At the r2SCAN+D3(BJ) level, C6H6N2OTe2 in P21 shows a density ρ of 3.054 g cm⁻³, an average distance from each atom to its closest neighbor of 1.302 Å, a cell parameter a of 9.631 Å, a lattice constant b of 4.536 Å, a lattice constant c of 9.895 Å and a ∠(a, c) of the conventional cell of 108.4 deg.
At the DFT-r2SCAN level, bcc Ta (shear strain of +3.38% between the [001] and [110] directions) shows a computed band gap Eg of 0.0 eV. When unstrained Ta (Im-3m) is measured, the band gap is 0 eV (a metal, no gap).
According to MACE-MPA-0 (machine-learned potential), ordered Mg0.25Zn0.75Se0.25S0.25Te0.5 in Cm has a G_Hill of 20.26 GPa, a VRH Young's modulus of 53.15 GPa, a Poisson's ratio νH in the Hill approximation of 0.312, a polycrystalline longitudinal sound velocity of 4.023 km/s, a transverse wave speed cT in a polycrystalline solid of 2.104 km/s and a Debye temperature derived from elastic moduli of 234.7 K.
According to DFT-HSE06, Sc2MnGeO6 in R3 has a largest on-site spin moment of 4.545 μB.
At the PET-OMat-S (machine-learned potential) level, ZrPdSi in P63mc shows a compression modulus of 141 GPa.
According to SevenNet-l3i5 (machine-learned potential), Ta8Co in I4/mmm has a lowest Γ-point phonon frequency excluding acoustic modes (imaginary reported as negative) of 62.31 cm⁻¹.
According to SevenNet-0 (machine-learned potential), Ta2TiWN2 in P21/m has a compression modulus of 254 GPa.
At the DFT-HSE06 level, L12 TiPd3 (biaxial ε∥ = -1%, (111) plane) shows a computed band gap Eg of 0.0 eV.